Calculations on Ta3V10S24 in Cm, No. 8 with DFT-HSE06 yield a theoretical VBM–CBM gap of 0.67 eV.
Calculations on the (10-17) surface of Cr2GeC in R-3m with DFT-r2SCAN yield a WF of 4.33 eV.
Calculations on CsTa13Nb8Si14N42 in P-6 with DFT-r2SCAN yield a V/N of 12.6 Å³/atom.
Calculations on Os7Si8 in R3, No. 146 with DFT-r2SCAN yield a ρ_calc of 12.55 g/cm³, a crystal binding energy relative to isolated atoms of 6.62 eV per atom and a total density of states (TDOS) at E_F of 0.374 per eV per atom.